First-principles data

* (0001) face of beta-Si3N4 carrying 6.0 NH2 sites and 6.0 NH sites per nm², band of the Mo-C stretch of C bonded to Mo and O (mixed with the torsion of NH2 bonded to Si; the lower in wavenumber of 2 such; one mode per cell) at the reacting site after the step Mo(CO)6 → Mo(CO)5* + CO, cell area 1.5 nm²: GGA-PBEsol (remark: the product may have lower forms) mean bond length ⟨r⟩ of the stretching bonds 2.014 Å
* zinc blende ZnO with Y on 8.33% of the cation sites and compensating vacancies on 4.17% of the cation sites, stress-free, one quasi-random Zn42Y4O48 cell: r2SCAN+rVV10 ECN(Zn) 4.0, mean bond length at Zn sites 1.967 Å, ECN(Y) 4.6, mean bond length at Y sites 2.233 Å, ECN(O) 3.7, mean bond length at O sites 1.978 Å
* α-quartz SiO2 (P3_221, No. 154), tellurium replacing oxygen, charge +1, spin 1/2, about C1 symmetry, nucleus: Te with 2 Si at 2.45 to 2.47 Å, part of the defect and with the most spin: r2SCAN on HSE06 geometries (remark: the isotropic part lacks core polarization; in a test radical the isotropic part was over 25% off the all-electron value) isotropic ¹²⁵Te hyperfine coupling a 697 MHz, anisotropic ¹²⁵Te hyperfine constant b (A∥ = a + 2b) -1012 MHz
* clean germanium (111) surface with a 2×2 array of adatoms, reaction GaCl3(g) → GaCl2* + Cl* (dissociative adsorption; GaCl2 goes to the Ge rest atom and Cl to the Ge adatom) at an adatom and the nearest rest atom (bare Ge and bare Ge), 1.66 nm² surface cell: transition-state theory on HSE06-D3(BJ)//r2SCAN+rVV10 (remark: r2SCAN+rVV10 missed its lab check on barriers) log10 of the rate coefficient in s⁻¹ for crossing the barrier out of the adsorbed state at 300 °C 9.5, log10 of the rate coefficient in s⁻¹ for crossing the barrier out of the adsorbed state at 400 °C 9.9, log10 of the rate coefficient in s⁻¹ for crossing the barrier out of the adsorbed state at 500 °C 10.3